[rev-vdW-DF2] Ge2Ti2Te5 (space group P-3m1), uniaxially strained by +2% along [11-20]: lattice parameter a = 3.818 Å, lattice constant c = 18.38 Å, mass density = 6.225 g/cc, ⟨d_NN⟩ = 2.822 Å, maximum first-shell bond length around germanium = 2.919 Å, average lateral strain = -0.632 %
[DFT-PBEsol] Sn4S2SeTe (space group C2/m), +1% equibiaxial strain in (100), other strain components zero: ΔE vs. the undeformed cell = 1.599 meV/atom, mean biaxial stress (tension positive) = 1.187 GPa
[vdW-DF-cx] Ge2Si (space group I-4m2): volume per atom = 22.6 Å3/atom
[DFT-PBE] rutile-type ferrous fluoride, uniaxial ε_[100] = +2%, ε_⊥ = 0: ⟨d_NN⟩ = 2.009 Å, shortest bond length from F to its first coordination sphere = 2.009 Å, maximum first-shell bond length around fluorine = 2.161 Å
[DFT-PBEsol] GeSi3C3Sn (space group Pm): density of states within about 0.2 eV of the Fermi energy = 0.190 states/eV per atom
[PBE+D3(BJ)] WMoS2Se2 (space group P-6m2), uniaxially strained by +0.5% along [1-100]: lattice parameter a = 3.224 Å, lattice constant c = 12.39 Å, mass density = 7.495 g/cc, ⟨d_NN⟩ = 2.469 Å, shortest bond length from Mo to its first coordination sphere = 2.414 Å, maximum first-shell bond length around molybdenum = 2.419 Å
[PET-OMat-S (machine-learned potential)] magnesium germanium nitride (MgGeN2) (space group R3m), +1.5% biaxial strain parallel to (0001): min. optical phonon freq. at Γ (imag. as negative) = 160.0 1/cm
[vdW-DF] zinc metasilicate (ZnSiO3) (space group C2/m) (remark: doubtful): directional harmonic mean hole mass ⟨1/m_h*⟩⁻¹ = 3.008 m0